Computed values

| Compound | Space group | Case | Method | Result |
|---|---|---|---|---|
| C10H11BrClNO3 | P21 | - | r²SCAN+rVV10 | average volume per atom 9.9 Å^3/atom |
| CoK2O3 | Cmcm, #63 | - | r²SCAN+U | magnitude of CQ(Co) 72.7 MHz; highest NQR transition frequency for Co 15.5 MHz |
| AuCu5Pt6 | Immm, #71 | - | r²SCAN | density of states at the Fermi level with spin-orbit coupling 0.77 per eV per atom |
| GaCoNaF6 | P-31c, #163 | - | r²SCAN+U | magnitude of CQ(Co) 98.1 MHz; highest NQR transition frequency for Co 21.0 MHz; Vzz(Ga) 1.76 ×10²¹ V/m²; EFG asymmetry (Ga) 0.00; magnitude of CQ(Ga) 7.29 MHz; highest NQR transition frequency for Ga 3.65 MHz |
| RhPd2O6 | P4_2/mnm, #136 | - | r²SCAN | plasma frequency ωp 2.68 eV; vF,rms 2.78 ×10⁵ m/s; product of electrical resistivity ρ and carrier mean free path λ 22.3 ×10⁻¹⁶ Ω m²; minimum unscreened plasma frequency 2.56 eV; max. plasma freq. 2.73 eV; product of bulk resistivity and mean free path (ρ0λ) along the optimal axis 22.2 ×10⁻¹⁶ Ω m² |
| Na3SiH7 | C2/m, #12 | - | r²SCAN | first-neighbor distance r(Si–H) 1.58 Å; first-neighbor distance r(Na–H) 2.14 Å |
| Sr2Pt3Zn5 | Ibam | - | r²SCAN | 5d-projected electron count per Pt site in the occupied bands 9.4; centroid of the occupied Pt 5d PDOS (EF = 0) -3.14 eV; 3d-projected electron count per Zn site in the occupied bands 10; centroid of the occupied Zn 3d PDOS (EF = 0) -7.40 eV |
| ordered Hf0.25Ti0.75N | Pm-3m, #221 | - | HSE | theoretical band gap Eg 0.00 eV |
| AgNiAs2 | P-3m1, #164 | - | r²SCAN | bandwidth of hyperbolic dispersion 0.00 eV; mean ε2 over 800–2500 nm (interband only, no Drude term) 27 |
| Zn2MgP2 | P-3m1, #164 | - | r²SCAN | dE_g/dP 14.1 meV/GPa; theoretical V(dE_g/dV) -1.12 eV; theoretical hydrostatic deformation potential of the lowest direct gap (dE/d ln V) -2.45 eV; bulk modulus B 79.5 GPa |
| W2CuDyO8 | P-1, #2 | - | r²SCAN | avg. Bader vol. (Dy) 13.8 Å³; avg. Bader vol. (Cu) 13.7 Å³; avg. Bader vol. (W) 9.2 Å³; avg. Bader vol. (O) 13.5 Å³ |
| InMg3Sc4 | R-3m, #166 | - | r²SCAN | imaginary part of the dielectric constant due to interband transitions at 0.5 eV 32; imaginary part of the dielectric constant due to interband transitions at 0.75 eV 22; imaginary part of the dielectric constant due to interband transitions at 1 eV 21; imaginary part of the dielectric constant due to interband transitions at 1.25 eV 26; imaginary part of the dielectric constant due to interband transitions at 1.5 eV 27; imaginary part of the dielectric constant due to interband transitions at 2 eV 16 |
| Hf2AsS2 | R-3m, #166 | - | r²SCAN+rVV10 | N(EF) 0.32 per eV per atom |
| Ba4AgGe3 | Pmm2 | - | r²SCAN | magnetic moment per atom 0.10 μB per atom |
| SrCaNiWO6 | Pc | - | r²SCAN+U | Vzz(Sr) -4.03 ×10²¹ V/m²; EFG asymmetry (Sr) 0.73; magnitude of CQ(Sr) 29.7 MHz; highest NQR transition frequency for Sr 4.73 MHz; Vzz(Ca) -1.87 ×10²¹ V/m²; EFG asymmetry (Ca) 0.38 |
| MgFe6P4 | P-6m2 | - | r²SCAN | first-neighbor distance r(Fe–P) 2.23 Å; first-neighbor distance r(Mg–P) 2.67 Å |
| Na2HI | P4/nmm, #129 | - | r²SCAN | r2SCAN band gap without spin-orbit coupling 4.53 eV |
| Nb13Ru3 | Amm2 | - | r²SCAN | plasma frequency ωp 5.66 eV; vF,rms 5.83 ×10⁵ m/s; product of electrical resistivity ρ and carrier mean free path λ 9.72 ×10⁻¹⁶ Ω m²; minimum unscreened plasma frequency 5.56 eV; max. plasma freq. 5.84 eV; product of bulk resistivity and mean free path (ρ0λ) along the optimal axis 9.22 ×10⁻¹⁶ Ω m² |
| Ti4GeN2S | P-6m2, #187 | - | r²SCAN | average Bader charge of Ti 1.56 e; average Bader charge of Ge -1.09 e; average Bader charge of N -1.91 e; average Bader charge of S -1.33 e |
| Sn2GeS4 | P21/m | - | r²SCAN+rVV10 | E_form -0.42 eV atom⁻¹ |
| MnRb2CsO4 | I-42m, #121 | - | HSE | theoretical smallest valence-to-conduction band separation at the same k-point 3.86 eV |
| Os2TbSi2 | I4/mmm, #139 | - | r²SCAN | first-neighbor distance r(Os–Si) 2.38 Å; first-neighbor distance r(Tb–Os) 3.18 Å |
| C22H32N2O11 | P1, #1 | - | r²SCAN+rVV10 | first-neighbor distance r(H–O) 0.97 Å; first-neighbor distance r(H–N) 1.03 Å; first-neighbor distance r(C–H) 1.08 Å; first-neighbor distance r(C–O) 1.22 Å; smallest carbon–carbon separation d_min 1.39 Å |
| Y6As3PS2 | C2/m, #12 | - | r²SCAN | unscreened plasma energy of the conduction electrons 4.29 eV; minimum unscreened plasma energy over polarizations 4.23 eV; lowest bulk plasmon energy 1.41 eV; transparency bandwidth above the plasmon resonance 0.27 eV; solar-weighted absorptance of an optically thick sample 59 %; daylight transmission at 10 nm thickness 61 % |
| Sn3NiCu2S8 | R-3m, #166 | - | r²SCAN | average volume per atom 19.6 Å^3/atom |
| Pd2La2Si | Immm, #71 | - | r²SCAN | average Bader charge of La 1.41 e; average Bader charge of Pd -0.99 e; average Bader charge of Si -0.83 e |
| Na2B2O4(OH)4·6H2O | P-1, #2 | - | r²SCAN+rVV10 | hole density-of-states effective mass 14 m_0; NV (300 K) 1.3e+21 cm^-3; energy offset between the first and second valence bands 0.20 eV |
| SrMg9Ir2 | I41/amd | - | r²SCAN | Re εr at 633 nm wavelength -9.0; absorptive part ε2 of the complex permittivity for 633 nm light 17 |
| CrSbSe | P2_13, #198 | 121Sb Mössbauer spectrum | r²SCAN | Sb isomer shift relative to InSb -0.71 mm/s; antimony nuclear quadrupole coupling e²Qq -24.15 mm/s; Vzz(Sb) 55.1 ×10²¹ V/m²; EFG asymmetry (Sb) 0.00 |
| MnSr2N2 | C2/m, #12 | - | r²SCAN | mean-field estimate of the ordering temperature 930 K; ΘCW -962 K |
| Sr2Zn3InSn4 | P-4m2 | - | r²SCAN | average volume per atom 25.8 Å^3/atom |
| Ni6Zr3P5 | Pmmn, #59 | - | r²SCAN | first-neighbor distance r(Ni–P) 2.21 Å; first-neighbor distance r(Zr–P) 2.71 Å |